bare (111)-oriented silver surface, ordered monolayer of the phosphonic acid C10H6F17O3P (R-PO(OH)2 → RPO3H* + ½ H2, R = 1H,1H,2H,2H-perfluorodecyl), Γ = 2.78 molecules nm⁻², 1/cell by optB88-vdW on rev-vdW-DF2 geometries (remark: this kind of calculation missed its lab check; such changes were mostly too negative; noisy by about 0.05 eV) => work function shift ΔΦ on coating 0.95 eV
bare W(110), pentakis(dimethylamido)tantalum adsorbed on a full inhibitor layer of butanethiol (bound by BuSH → C4H9* + S* + ½ H2; 2.7 per nm²), 1.48 nm² cell, gas at 10 Pa by transition-state theory on optB88-vdW//r2SCAN+rVV10 (remark: not checked against measurements; with estimated vibrations) => log10 of the equilibrium fractional coverage by the intact molecule at 250 °C, ignoring reactions -5.5
amorphous Al2O3 with 7.2 F per nm², ligand transfer F* + SiCl3(CH3) → Cl* + SiFCl2(CH3), which hands Cl to a top Al atom (originally bonded to 2 O and 2 F), 1.11 nm² cell by ωB97M-V//r2SCAN+rVV10 (remark: r2SCAN+rVV10 missed its lab check on barriers; one patch of a glass that a learned potential made; the barrier may be largely the molecule's release from another site; the surface is metastable, as it has a lower form) => activation energy E$_{a}$, referenced to the adsorbed state 0.72 eV, transition-state energy relative to the separated reactants -0.01 eV, reverse activation barrier relative to the adsorbed products 0.78 eV, overall barrier height with desorption, max(E$_{j}$ − E$_{i}$) for state j after state i 0.72 eV
reaction Al(CH3CH(CH2)CH3)2(N(CH3)2)* → Al(CH3CH(CH2)CH3)(N(CH3)2)* + CH3CH(CH2)CH3* on Al-terminated Al3Ti(110) by rev-vdW-DF2 (remark: this method missed its lab check) => activation energy from the adsorbed reactant 0.07 eV, transition-state energy relative to the gas-phase reactant -1.80 eV
amorphous InGaZnO4 (cooled at 270 K/ps), O atom (neighbours Ga at 1.82 Å (which has 4 O), In at 2.02 Å (6 O), Zn at 2.06 Å (5 O)), defect-free, quenched sample 3, 1 eV broadening, energy scale calibrated to ZnO's measured peak by r2SCAN with half a core hole (remark: not checked against measurements; a learned potential made the glass) => X-ray absorption cross-section σ at O K-edge peak 1 of 4 0.86 Mb, O K-edge XAS peak cross-section (peak 2 of 4) 0.99 Mb, σ$_{peak}$ (O K-edge XAS, peak 3 of 4) 0.85 Mb, O K-edge absorption cross section at the 4th of 4 peaks 0.46 Mb
the gas-phase dissociative electron attachment e⁻ + BH(OH) → BH + OH⁻ by ωB97M-V//ωB97X-D3(BJ) (remark: not checked against measurements) => thermodynamic threshold energy at 0 K 3.82 eV
SiO$_{2}$ (amorphous, OH surface density 4.1/nm²), etch step (*O)2Si(OH)2 + H2O(g) → (*O)Si(OH)3 + *OH (H2O breaking the Si-O back bond; once the site has reacted with 1 H2O), Si site with initial Si-O bond lengths of 1.62, 1.63, 1.63 and 1.64 Å, cleavage of the 1.63 Å bond, 1.45 nm² surface cell by HSE06-D3(BJ)//r2SCAN+rVV10 with a ωB97M-V cluster correction (remark: not checked against measurements; one patch of a glass that a learned potential made; one site of one small amorphous model; the surface is metastable, as it has a lower form) => E$_{ads}$ = E(surface + reactant) − E(surface) − E(reactant) -0.72 eV, E(product) − E(separated reactants) -0.41 eV
4H-SiC (P6$_{3}$mc), boron interstitial defect (B$_{\mathrm{i}}$), 4H, q = +1, point group C3v by PBEsol at r2SCAN's lattice => average distance between the defect B atom and 3 neighboring C atoms 1.727 Å
single aluminum adatom at an A-type step, with its square microfacet, on Cu(111) by PBEsol => step-foot site energy referenced to the terrace -0.843 eV
reaction Ru(CH3)Cp(CO)2(g) + 2 H2(g) → Ru(s) + 3 C2H4(g) + 2 CO(g) by CCSD(T) with measured sublimation enthalpies => reaction enthalpy at 298 K 1.39 eV
gas-phase ion-pair formation e⁻ + Ti(OtBu)3 → Ti(OtBu)2⁺ + OtBu⁻ + e⁻ by PBE0-D3(BJ)//ωB97X-D3(BJ) (remark: not checked against measurements) => thermodynamic threshold energy at 0 K 9.01 eV
bond scission of adsorbed CH$_{3}$C(O)CC(CH$_{2}$)O that gives CH$_{3}$C(O)CC(CH)O* and H* on molybdenum (110) by r2SCAN+rVV10//rev-vdW-DF2 (remark: the same calculation in rev-vdW-DF2 missed its lab check) => activation energy from the adsorbed reactant 0.84 eV
amorphous 5:1:3 indium-gallium-zinc oxide, In atom (bonded to 5 O; 2.94 Å from the defect) at an O vacancy (charge +2; the missing O was bonded to 3 In; nearest metals In at 2.3 Å, In at 2.6 Å, In at 2.6 Å, Zn at 2.9 Å and In at 2.9 Å) by LAK on r2SCAN geometries (remark: such values missed their lab check, which had only other elements; a learned potential made the glass) => nuclear quadrupole interaction constant C_Q(¹¹⁵In) 257 MHz
clean m-HfO$_{2}$($\bar{1}$11), ligand transfer O* + NbCl5 → O-NbCl4* + Cl*, which hands Cl to a top Hf atom (originally bonded to 6 O), periodic surface cell, 1.31 nm² in area by HSE06-D3(BJ)//r2SCAN+rVV10 (remark: not checked against measurements; a higher saddle may lie on the way) => activation energy E$_{a}$, referenced to the adsorbed state 0.36 eV, transition-state energy relative to the separated reactants -3.35 eV, activation energy of the reverse reaction 0.69 eV
gas-phase dissociative electron attachment e⁻ + AlH2Et → AlHEt + H⁻ by CCSD(T)//ωB97X-D3(BJ) (remark: not checked against measurements) => thermodynamic threshold energy at 0 K 2.88 eV
a vacancy of Ti in amorphous TiN, mean over sites by RPBE on r2SCAN geometries (remark: not checked against measurements; a learned potential made the glass; sites were chosen for an easy hop of the host's atom) => ΔE$_{f}$ relative to bulk titanium 2.15 eV
ZnCl⁻ + Br dissociation channel of electron attachment to an isolated ZnClBr molecule by B2GP-PLYP-D3(BJ)//ωB97X-D3(BJ) (remark: not checked against measurements) => thermodynamic threshold energy at 0 K 1.70 eV
reaction chain-C6* → CCCC* + C2* on Si-terminated MnP-type RhSi(011) (axes b < a < c), chain-C6: a chain of bare carbon atoms by r2SCAN+rVV10//rev-vdW-DF2 (remark: the same calculation in rev-vdW-DF2 missed its lab check) => activation energy from the adsorbed reactant 1.90 eV
the gas-phase reaction WF(OH)5 → W(OH)5 + F by a collision-limit estimate on CCSD(T)//PBE0-D3(BJ) (remark: not checked against measurements) => log10 k$_{∞}$ (s⁻¹), upper bound, 200 °C -30.0, log10 k$_{∞}$ (s⁻¹), upper bound, 300 °C -21.8, log10 k$_{∞}$ (s⁻¹), upper bound, 400 °C -16.0
near-interface Ga dangling bond backed by three N, SiO$_{2}$ on the polar faces of GaN, 0.7 Å into the GaN from interface 1, the Ga face, (0001), of GaN against SiO2, total charge 0, reaction: Ga-H + H2O → Ga-OH + H2 by r2SCAN + harmonic transition-state theory (remark: one path at one site in one model; an end point may not be fully relaxed; more than one step, with one saddle converged; only H's modes are counted, with one too many at the saddle; no tunnelling; not checked against measurements) => factor by which the forward reaction is faster with hydrogen than with deuterium at 125 °C 1.1, factor by which the forward reaction is faster with hydrogen than with deuterium at 400 °C 1.0
the reaction Al(CH3)Cl2* → Al(CH3)Cl* + Cl* on Al/Sc-terminated Al3Sc(111) by optB88-vdW//rev-vdW-DF2 (remark: this method puts whole depositions too far uphill) => reaction energy E$_{rxn}$, non-interacting separate adsorbates -0.20 eV
gaseous CF3CHFCHF by ωB97M-V//ωB97X-D3(BJ) (remark: not checked against measurements) => ionization energy (adiabatic) 8.92 eV
amorphous Ta$_{2}$O$_{5}$ with 4.7 OH per 100 Å² of surface, MoO2Cl2 adsorbed on a full inhibitor layer of trimethoxy(propyl)silane (bound by Si(nPr)(OMe)3 + H* → SiC5H13O2* + CH4O; 1.6 per nm²), less one molecule per cell,, 1.27 nm² periodic slab, gas held at 10 Pa by transition-state theory on optB88-vdW//r2SCAN+rVV10 (remark: not checked against measurements; one patch of a glass that a learned potential made; the slab has a lower form; with estimated vibrations) => log10 of the equilibrium fractional coverage by the intact molecule at 400 °C, ignoring reactions -5.0
Ti$_{2}$AlN (P6$_{3}$/mmc) by RPBE (remark: not checked against measurements) => (ρ₀λ)_a, constant mean free path 14.5 ×10⁻¹⁶ Ω m², ρ₀λ product along c (constant mean free path approximation) 14.5 ×10⁻¹⁶ Ω m², direction-averaged ρ₀λ product (constant mean free path approximation) 14.5 ×10⁻¹⁶ Ω m²
gas-phase dissociative ionization e⁻ + Mo(PMe3) → Mo⁺ + PMe3 + 2 e⁻ by B2GP-PLYP-D3(BJ)//ωB97X-D3(BJ) (remark: not checked against measurements; a ground state's spin is unsure) => thermodynamic threshold energy at 0 K 7.51 eV
the reaction cyclo[C(CH2CH3)(SiCl)CHCHCHCH]* → cyclo[C(CH2CH3)(Si)CHCHCHCH]* + Cl* on Si-terminated IrSi(011) (axes b < a < c) by harmonic transition-state theory on optB88-vdW//rev-vdW-DF2 (remark: the same calculation in rev-vdW-DF2 missed its lab check on barriers; the saddle has no imaginary mode on a rigid slab) => log₁₀ of the forward rate constant k$_{f}$ (s⁻¹) at 200 °C 10.6, log₁₀ of the forward rate constant k$_{f}$ (s⁻¹) at 300 °C 11.0, log₁₀ of the forward rate constant k$_{f}$ (s⁻¹) at 400 °C 11.2, base-10 logarithm of the per-site reverse rate constant in s⁻¹ at 300 °C and unit coverages 10.3
amorphous 2:1:2 indium-gallium-zinc oxide, O atom (bonded to 3 In and 1 Ga; 2.87 Å from the defect) at an O vacancy holding two H (charge +2; as one H on metal and a hydroxyl; the missing O was bonded to 2 In, 1 Ga and 1 Zn; nearest metals Zn at 1.9 Å, In at 2.2 Å, Ga at 2.4 Å, In at 2.6 Å and Zn at 3.2 Å) by LAK on r2SCAN geometries (remark: such values missed their lab check; a learned potential made the glass) => electric quadrupole coupling constant C_Q of the O-17 nucleus -1.34 MHz
SiN(ads) on Rh(111) by rev-vdW-DF2 => minimum adsorbate–surface N–Rh distance 1.97 Å, minimum adsorbate–surface Si–Rh distance 2.40 Å, N-Si bond length of the adsorbed species 1.81 Å
a stack of MoSe2, WSe2 and WSe2 (bottom to top) in AbA BaB AbA stacking, sites lettered from the bottom, anions in capitals, strained to a common lattice by rev-vdW-DF2 (remark: not checked against measurements) => lattice constant a 3.297 Å, E$_{b}$ per interface 22.99 meV/Å², dipole potential step (upper vacuum relative to lower vacuum) 40.1 mV, perpendicular 2D polarization P$_{⊥}$ (positive from bottom to top) 0.355 pC/m
carbon-depositing step COH* → OH* + C* on mixed aluminum/rhodium-terminated RhAl(110) by r2SCAN+rVV10//rev-vdW-DF2 (remark: the same calculation in rev-vdW-DF2 missed its lab check) => activation energy from the adsorbed reactant 1.07 eV
gaseous OsOF4⁻, doublet, anion of: tetrafluorooxoosmium by ωB97X-D3(BJ) => zero-point vibrational energy 0.306 eV, lowest normal-mode frequency (harmonic) 141 cm-1, maximum harmonic vibrational wavenumber 1060 cm-1
dissociation of adsorbed TiI3 into adsorbed TiI2 and adsorbed I on the Si-terminated (021) surface of C49-TiSi2 (indexed with a < c < b) by harmonic transition-state theory on r2SCAN+rVV10//rev-vdW-DF2 (remark: the same calculation in rev-vdW-DF2 missed its lab check on barriers) => log₁₀ of the forward rate constant k$_{f}$ (s⁻¹) at 200 °C 9.4, log₁₀ of the forward rate constant k$_{f}$ (s⁻¹) at 300 °C 10.0, log₁₀ of the forward rate constant k$_{f}$ (s⁻¹) at 400 °C 10.3, base-10 logarithm of the per-site reverse rate constant in s⁻¹ at 300 °C and unit coverages 5.7